At the PET-OMat-S (machine-learned potential) level, an ultrathin sheet of VSSe shows a formation energy of -0.79 eV atom⁻¹. According to PBE+U, EuScCu12As7 in P-6 has a formation energy of -0.20 eV atom⁻¹.